Compound  Space group  Case  Theory  Remark  Result
Ni2Ti2N3F3  R3, No. 146  -2% equibiaxial strain in (0001)  DFT-PBE  -  strain normal to the (0001) plane 1.657 %
In-Bi compound InBi  Pmmn, No. 59  -1% equibiaxial strain in (001)  DFT-PBEsol  doubtful  mean Fermi velocity 10.01 10⁵ m/s